Simulation summary

An O atom (bonded to 2 In and 1 Zn; 3.03 Å from the defect) at an O vacancy holding one H (charge +1; as H on metal; the missing O was bonded to 2 In and 1 Ga; nearest metals Ga at 1.8 Å, In at 2.0 Å, In at 2.4 Å, Zn at 3.2 Å and Zn at 3.3 Å) in amorphous InGaZnO4 (cooled at 3 K/ps) was studied in r2SCAN (remark: such values missed their lab check; a learned potential made the glass), where its ¹⁷O quadrupole coupling constant (C_Q) equals 5.83 MHz and its η (EFG) equals 0.65.